Within r²SCAN+rVV10, NbSe2 (Pmmn) is found to have a total magnetic moment per atom of 0.01 μ_B/atom. Ho(OH)2Br (P2_1/m, No. 11) was studied in HSE06+D3 (remark: 4f moments left out), where its total magnetic moment per atom equals 0.00 μ_B/atom. Within r²SCAN+rVV10, Ca2Cu6P5 (I4/mmm) is found to have a total magnetic moment per atom of 0.00 μ_B/atom. Li2Sm2Zn15 (R-3m) was studied in r2SCAN (remark: 4f moments left out), where its total magnetic moment per atom equals 0.00 μ_B/atom. Mn3GaVSe8 (R3m, No. 160) was studied in r2SCAN, where its total magnetic moment per atom equals 0.00 μ_B/atom. Within r2SCAN, IrBiSb (P2_1/c, No. 14) is found to have a total magnetic moment per atom of 0.00 μ_B/atom. Within r2SCAN, CrZr23N12 (Pmm2) is found to have a total magnetic moment per atom of 0.00 μ_B/atom. HfTa5N6 (P-62m, No. 189) was studied in r2SCAN, where its total magnetic moment per atom equals 0.00 μ_B/atom. Na2MgGeO4 (I-4) was studied in HSE06, where its total magnetic moment per atom equals 0.00 μ_B/atom. Within r2SCAN, La4YSi2B8 (P4/mbm, No. 127) is found to have a total magnetic moment per atom of 0.00 μ_B/atom. Within r2SCAN, magnesium orthovanadate (C2/m, No. 12) is found to have a total magnetic moment per atom of 0.00 μ_B/atom. strontium metaniobate (Pbcn, No. 60) was studied in r2SCAN, where its total magnetic moment per atom equals 0.00 μ_B/atom. Within r2SCAN, HoSb (Fm-3m) (remark: 4f moments left out) is found to have a total magnetic moment per atom of 0.00 μ_B/atom. GeO2 (C2/m) was studied in r²SCAN+U, where its total magnetic moment per atom equals 0.00 μ_B/atom. Within r2SCAN, ScReAl (Imma, No. 74) is found to have a total magnetic moment per atom of 0.00 μ_B/atom. Magnéli phase W10O29 was studied in r²SCAN+U (remark: the magnetic order is undecided), where its total magnetic moment per atom equals 0.01 μ_B/atom. rhombohedral lanthanum gallate was studied in HSE06, where its total magnetic moment per atom equals 0.00 μ_B/atom. Within r2SCAN, GdGaGe (P3m1, No. 156) is found to have a total magnetic moment per atom of 0.00 μ_B/atom. Bi4Se3S3 (Pmc2_1, No. 26) was studied in r²SCAN+rVV10, where its total magnetic moment per atom equals 0.00 μ_B/atom. Pb6SiO8 (P6_3mc, No. 186) was studied in r2SCAN, where its total magnetic moment per atom equals 0.00 μ_B/atom. Ti2SiC (P6_3/mmc, No. 194) was studied in r2SCAN, where its total magnetic moment per atom equals 0.00 μ_B/atom. PrSbO4 (P21/c) was studied in r²SCAN+rVV10 (remark: 4f moments left out), where its total magnetic moment per atom equals 0.00 μ_B/atom. Mg3Ga2Se6 (C2, No. 5) was studied in r²SCAN+rVV10, where its total magnetic moment per atom equals 0.00 μ_B/atom. Within r2SCAN, lanthanum tantalate (Pbcm, No. 57) is found to have a total magnetic moment per atom of 0.00 μ_B/atom. Within r2SCAN, Sc3S4 (I4/mmm, No. 139) is found to have a total magnetic moment per atom of 0.00 μ_B/atom. Ge2N3H (Cmc21) was studied in HSE06, where its total magnetic moment per atom equals 0.00 μ_B/atom. Within r2SCAN, CaSnO3 (Cmcm) is found to have a total magnetic moment per atom of 0.00 μ_B/atom. Within r2SCAN, TmCu4Ag (F-43m) (remark: 4f moments left out) is found to have a total magnetic moment per atom of 0.00 μ_B/atom. Hg7In32WSe24 (P1, No. 1) was studied in r²SCAN+rVV10 (remark: the magnetic order is undecided), where its total magnetic moment per atom equals 0.00 μ_B/atom. Within HSE06, BaCaSn (Pnma) is found to have a total magnetic moment per atom of 0.00 μ_B/atom. Within HSE06, In3SnO6 (R-3, No. 148) is found to have a total magnetic moment per atom of 0.00 μ_B/atom. Zr2Ti2Co2Ga5 (P2/m, No. 10) was studied in r2SCAN, where its total magnetic moment per atom equals 0.00 μ_B/atom.